At the r²SCAN level, Ti₃TaFe₈AlSi₃ (space group Pm3̄m) shows a net moment of 0.00 μB per atom.